Crystal  Space group  Functional  Bulk elastic modulus [GPa]
Ba2 H2 Se1  I4/mmm  DFT (PBEsol)  38